First-principles data

r2SCAN+D3(BJ) predicts that monoclinic Sn2TeSe5S in No. 8 has a directional harmonic mean hole mass ⟨1/m_h*⟩⁻¹ of 0.646 mₑ, a highest zone-center phonon frequency of the computed cell of 281.6 cm^-1 and an energy relative to the composition-weighted average of Sn2TeS6 and Sn2TeSe6 in their P-31m forms of 1.725 meV per atom.
hybrid DFT (HSE06) predicts that orthorhombic Tl2H2I3Br in No. 42 (ε_biax = +0.5% in the (001) plane) has a cell volume per atom of 34.5 Å^3/atom.